We ran r2SCAN+SOC on neutral antisite selenium on the tin sublattice (SeSn) in a sheet of TaSn2Se6 (27-atom simulation cell, with respect to the elemental phases) (remark: doubtful: it includes the strain energy of another functional's geometry) and found that its formation enthalpy is 2.00 eV.
When neutral antisite zirconium on the hafnium sublattice (ZrHf) in monoclinic Hf2ZrW3C6 (space group C2/m) (24-atom simulation cell, with respect to the elemental phases) is calculated with DFT-r2SCAN, the formation enthalpy is 0.10 eV.
We ran DFT-HSE06 on a neutral niobium vacancy (VNb) in tetragonal Nb2Rh2InSb (space group I-42d) (24-atom simulation cell, with respect to the elemental phases) (remark: doubtful: it includes the strain energy of another functional's geometry) and found that its formation enthalpy is 3.84 eV.
We ran AM05 on a neutral Ge-on-As antisite (next to 3 Ge) in Na2BeGeAs2 (space group P3m1) (54-atom cell, from the pure elements) (remark: doubtful: it includes the strain energy of another functional's geometry) and found that its formation enthalpy is 1.14 eV.
We ran DFT-HSE06 on a neutral Ag vacancy in AuAgS4 (space group P2/c) (24-atom cell, from the pure elements) (remark: doubtful: it includes the strain energy of another functional's geometry) and found that its formation enthalpy is 1.24 eV.
We ran DFT-HSE06 on neutral interstitial arsenic (As_{i}) in monoclinic InGa7P7As (space group Cm) (32-atom simulation cell, with respect to the elemental phases) and found that its formation enthalpy is 4.13 eV.
When a neutral La interstitial in LaAg3Zn2 (space group P6/mmm) (36-atom cell, from the pure elements) is calculated with DFT-HSE06 (remark: doubtful: it includes the strain energy of another functional's geometry), the formation enthalpy is 2.06 eV.
When a neutral Sb vacancy (site 3 of 4) in KGaSb4 (space group Pnma) (48-atom cell, from the pure elements) is calculated with DFT-PBEsol, the formation enthalpy is 1.24 eV.
We ran r2SCAN+rVV10 on a neutral Hf-on-Zr antisite in HfZrSe2Te2 (space group P-3m1) (48-atom cell, from the pure elements) (remark: doubtful: it includes the strain energy of another functional's geometry) and found that its formation enthalpy is 0.15 eV.
We ran DFT-PBEsol on a neutral sodium vacancy (VNa) (site 1 of 4) in triclinic Na4CoO4 (space group P-1) (36-atom simulation cell, with respect to the elemental phases) (remark: not the ground state) and found that its formation enthalpy is 2.73 eV.
When neutral antisite antimony on the gallium sublattice (SbGa) in monoclinic Nb5GaSb2 (space group C2/c) (32-atom simulation cell, with respect to the elemental phases) is calculated with DFT-r2SCAN, the formation enthalpy is 1.03 eV.
We ran DFT-PBEsol on a neutral oxygen vacancy (VO) (4-fold site) in monoclinic AgPd2AuO4 (space group P2/m) (24-atom simulation cell, with respect to the elemental phases) and found that its formation enthalpy is 1.75 eV.